hybrid DFT (HSE06) gives a neutral O vacancy defect in NbCsTeO6 (space group Imma) a vacancy-induced change in total magnetic moment of 0.00 μB.

HSE06+D3 gives a neutral S vacancy defect in BiAsS4 (space group P4/n) a vacancy-induced change in total magnetic moment of 0.00 μB.

DFT (r2SCAN) gives a neutral O vacancy defect in Ta3Ir4HfBa8O24 (space group Pm-3m) a vacancy-induced change in total magnetic moment of 0.47 μB.

DFT (r2SCAN) predicts that a neutral Si vacancy in 27H-SiC (space group P3m1) has a vacancy-induced change in total magnetic moment of 0.22 μB.